First-principles data

## monoclinic K₂SrZn₂SeS₃ in Cm, No. 8
DFT (PBEsol) results
me*: 0.26 m₀

## cinnabar-type CdTe, substitutional P impurity at the Cd site, 1 out of 12
TM results
remark: doubtful: the moment doesn't fit the electron count, so bands are partly filled on this k-mesh
net magnetic moment of the simulation cell (spin only): 0.889 μ_B
largest local spin magnetic moment μ_spin: 0.225 μ_B